{"compound": "lithium silver bismuth oxide LiAgBi2O6", "space_group": "R3, no. 146", "method": "SevenNet-l3i5 (machine-learned potential)", "remark": "doubtful: the cell and its end members may not have kept one structure", "mixing enthalpy with respect to R-3 AgBiO3 and R-3 LiBiO3 [meV/atom]": 1.736}